NiAl (space group Pm-3m), randomly placed interstitial C atoms, 11.8 per 100 lattice sites, begun on the site that a DFT search chose by GGA-PBEsol (remark: the interstitials may not be on their most stable site; many interstitials left their starting site; the lattice partly rebuilt itself on relaxing; a cell changed shape, which a film might not allow; not fully relaxed) -> shortest C–C distance 2.75 Å, minimum interatomic distance r_min for C-Al pairs 1.90 Å, minimum interatomic distance r_min for C-Ni pairs 1.84 Å, shortest Al–Al distance 2.53 Å, minimum interatomic distance r_min for Al-Ni pairs 2.30 Å, shortest Ni–Ni distance 2.43 Å
tungsten disilicide (WSi₂) (space group I4/mmm), randomly distributed C_Si substitutional defects, 12.2 per 100 lattice sites, or 18% of the Si sites by GGA-PBEsol (remark: the lattice partly rebuilt itself on relaxing; a cell changed shape, which a film might not allow; some light atoms bonded to each other) -> shortest C–C distance 1.39 Å, minimum interatomic distance r_min for C-W pairs 2.06 Å, minimum interatomic distance r_min for C-Si pairs 1.87 Å, shortest W–W distance 2.90 Å, minimum interatomic distance r_min for W-Si pairs 2.41 Å, shortest Si–Si distance 2.30 Å
ditantalum nitride (Ta₂N) (space group P-3m1), randomly distributed C_N substitutional defects, 6.1 per 100 lattice sites, or 18% of the N sites by GGA-PBEsol -> shortest C–C distance 3.08 Å, minimum interatomic distance r_min for C-N pairs 3.07 Å, minimum interatomic distance r_min for C-Ta pairs 2.16 Å, shortest N–N distance 3.07 Å, minimum interatomic distance r_min for N-Ta pairs 2.15 Å, shortest Ta–Ta distance 2.95 Å
Ta₃₀Al₄₅C₂₅ in the amorphous state, melt-quenched by GGA-PBEsol (remark: some light atoms bonded to each other; a learned potential made the glass) -> shortest C–C distance 1.46 Å, shortest d(C–Ta) 2.02 Å, shortest d(C–Al) 1.94 Å, shortest Ta–Ta distance 2.73 Å, shortest d(Ta–Al) 2.57 Å, shortest Al–Al distance 2.47 Å
amorphous TiC, melt-quenched by GGA-PBEsol (remark: some light atoms bonded to each other; not fully relaxed; a learned potential made the glass) -> shortest C–C distance 1.38 Å, shortest d(C–Ti) 1.94 Å, shortest Ti–Ti distance 2.50 Å
nickel monosilicide (NiSi) (space group Pnma), C atoms randomly occupying interstitial sites, 6.2 per 100 lattice sites, begun on the site that a learned potential chose by GGA-PBEsol (remark: the interstitials may not be on their most stable site; many defects may have changed form on relaxing; a cell changed shape, which a film might not allow) -> shortest C–C distance 2.62 Å, minimum interatomic distance r_min for C-Ni pairs 1.85 Å, minimum interatomic distance r_min for C-Si pairs 1.83 Å, shortest Ni–Ni distance 2.36 Å, minimum interatomic distance r_min for Ni-Si pairs 2.14 Å, shortest Si–Si distance 2.44 Å
cobalt disilicide (CoSi₂) (space group Fm-3m), C atoms randomly occupying interstitial sites, 2.9 per 100 lattice sites, begun on the site that a DFT search chose by GGA-PBEsol (remark: the interstitials may not be on their most stable site) -> shortest C–C distance 2.71 Å, minimum interatomic distance r_min for C-Co pairs 1.81 Å, minimum interatomic distance r_min for C-Si pairs 1.76 Å, shortest Co–Co distance 3.62 Å, minimum interatomic distance r_min for Co-Si pairs 2.13 Å, shortest Si–Si distance 2.39 Å
tantalum nitride (TaN) (space group Fm-3m), randomly distributed C_N substitutional defects, 5.8 per 100 lattice sites, or 12% of the N sites by GGA-PBEsol (remark: the perfect host distorts too) -> shortest C–C distance 3.01 Å, minimum interatomic distance r_min for C-N pairs 2.92 Å, minimum interatomic distance r_min for C-Ta pairs 2.12 Å, shortest N–N distance 2.83 Å, minimum interatomic distance r_min for N-Ta pairs 2.10 Å, shortest Ta–Ta distance 2.77 Å
tungsten (W) (space group Im-3m), C atoms randomly occupying interstitial sites, 12.0 per 100 lattice sites by GGA-PBEsol -> shortest C–C distance 2.58 Å, minimum interatomic distance r_min for C-W pairs 1.88 Å, shortest W–W distance 2.46 Å
titanium (Ti) (space group P6₃/mmc), C atoms randomly occupying interstitial sites, 12.0 per 100 lattice sites by GGA-PBEsol -> shortest C–C distance 2.98 Å, minimum interatomic distance r_min for C-Ti pairs 2.05 Å, shortest Ti–Ti distance 2.78 Å
amorphous Mo54Si36C10, melt-quenched by GGA-PBEsol (remark: a learned potential made the glass) -> shortest C–C distance 2.67 Å, shortest d(C–Si) 1.88 Å, shortest d(C–Mo) 1.99 Å, shortest Si–Si distance 2.28 Å, shortest d(Si–Mo) 2.34 Å, shortest Mo–Mo distance 2.47 Å
ditungsten nitride (W₂N) (space group I4₁/amd), randomly distributed C_N substitutional defects, 3.1 per 100 lattice sites, or 9% of the N sites by GGA-PBEsol -> shortest C–C distance 2.95 Å, minimum interatomic distance r_min for C-N pairs 2.88 Å, minimum interatomic distance r_min for C-W pairs 2.09 Å, shortest N–N distance 2.80 Å, minimum interatomic distance r_min for N-W pairs 2.09 Å, shortest W–W distance 2.69 Å